{"formula": "amorphous SiO2 surface carrying 4.1 × 10¹⁴ OH/cm²", "case": "band of the Hf-N stretch of N bonded to two C and Hf (mixed with the rock of CH3 bonded to N; symmetric N-C stretch of CH3 bonded to N; one mode per cell) at the reacting site before the step O-H* + (O)2Hf(C5H5)(NMe2)* → (O)3Hf(C5H5)* + HNMe2 (earlier: HfCp(NMe2)3 binds at O-H and loses NMe2 as HNMe2, then the grafted group loses NMe2 as HNMe2 to another O-H), lateral cell size 1.5 nm²", "xc": "r²SCAN+rVV10", "remark": "not checked against measurements; one small patch, and a learned potential made the glass", "infrared intensity (per cell, field normal to the surface) [km/mol]": 1.7}